Simulation summary

1. CdSc2O4 (Fd-3m): DFT-r2SCAN volume 13 Å³ per atom
2. ZnHgH₃F (Amm2, no. 38): PBE+D3(BJ) energy of formation -0.2 eV per atom
3. InAlAsSb (P3m1, no. 156), ε_biax = +1.5% in the (10-10) plane: SevenNet-0 (machine-learned potential) energy relative to the unstrained cell 3.038 meV/atom, mean in-plane stress, positive in tension 1.066 GPa
4. Ru (Fm-3m, no. 225): DFT-PBE density of states within about 0.2 eV of the Fermi level 1.101 states/eV per atom, mean Fermi velocity 6.757 10⁵ m/s, shear modulus (Hill average) 184.4 GPa, Young's modulus (Hill average) 460.7 GPa, elastic constant C11 470.8 GPa, elastic constant C12 223.9 GPa [experiment: Ru (P63/mmc): shear modulus = 172.7 GPa, Young's modulus = 414 GPa (annealed)]
5. CrVO4-type FePO₄, +2% (001) biaxial strain, out-of-plane dimension fixed: DFT-PBE net moment 0.8 μB per atom
6. WMoSi₄ (C2/m, no. 12), sheared by +1.5% between the [001] and [010] axes: DFT (LDA) density of states within about 0.2 eV of the Fermi level 0.085 states/eV per atom, energy relative to the unstrained cell 1.985 meV/atom, shear stress 3.195 GPa
7. AlBN₂ (P3m1, no. 156), ε_biax = -1.5% in the (0001) plane: DFT-PBE static permittivity 9
8. MoWS₄ (P-6m2, no. 187): PET-OMat-S (machine-learned potential) (remark: doubtful: it includes the strain energy of another functional's geometry) energy of formation -0.8 eV per atom
9. Li₂Ni₃TaO₈ (R-3m, no. 166): PBE+U net moment 0.2 μB per atom
10. WMo₃C₄ (Imm2, no. 44), sheared by +1.5% between the [001] and [010] axes: DFT-PBEsol mean distance to the nearest neighbour 2.168 Å, shortest distance from C to its first shell of neighbours 2.162 Å, longest distance from C to its first shell of neighbours 2.208 Å
11. GePb₈C (Imm2, no. 44): DFT-r2SCAN density of states within about 0.2 eV of the Fermi level 0.380 states/eV per atom
12. ZrCo6Ge6 (P6/mmm), -1.5% biaxial strain in the (0001) plane: PET-MAD-S 1.6 (machine-learned potential) energy relative to the unstrained cell 6.410 meV/atom, mean in-plane stress, positive in tension -5.499 GPa
13. B2 AuMg (Pm-3m), +3.6% uniaxial strain along [001], other dimensions held: DFT-PBEsol density of states within about 0.2 eV of the Fermi level 0.294 states/eV per atom, mean Fermi velocity 13.25 10⁵ m/s
14. LiZrNbCo (Pmm2, no. 25): SevenNet-l3i5 (machine-learned potential) (remark: doubtful: it relaxed to a cell whose proportions differ from the given one's by over 8%; without LO-TO splitting) top optical phonon 531 cm⁻¹
15. Ta₃MoC₄ (Pm-3m, no. 221): DFT-PBE bulk modulus 327 GPa
16. WHfCAl (R3m, no. 160), with the lattice vectors of WTiCAl: MACE-MPA-0 (machine-learned potential) (remark: without LO-TO splitting) top optical phonon 586 cm⁻¹
17. Bi2Sc2Se3Te3 (Cm), at 3 GPa: DFT-HSE06 calculated band gap 0.4 eV
18. CdHgCl₄ (C2/m, no. 12): DFT-PBE (remark: doubtful: it includes the strain energy of another functional's geometry) energy of formation -0.8 eV per atom
19. LuYTa₂O₈ (P2, no. 3): DFT-PBE volume 12 Å³ per atom
20. O3-NaTiS₂ (R-3m, no. 166): DFT-PBE mean Fermi velocity 2.538 10⁵ m/s, largest spin moment on one atom 0.614 μB, Drude plasma energy (mean over directions) 2.243 eV, Drude plasma energy (in the basal plane) 2.677 eV, Drude plasma energy (along c) 0.871 eV, resistivity times mean free path, ρλ (mean over directions) 28.75 10⁻¹⁶ Ω m²
21. Hg₂SSe (P4/nmm, no. 129): DFT-PBEsol (remark: doubtful) energy of formation -0.1 eV per atom
22. In₄GaSb₂As₃ (R3m, no. 160): PET-OMat-S (machine-learned potential) volume 31 Å³ per atom
23. Li2CoRhO4 (C2/m): PET-OMat-S (machine-learned potential) bulk modulus 126 GPa
24. TaNbP₂ (P3m1, no. 156): DFT-r2SCAN energy of formation -0.2 eV per atom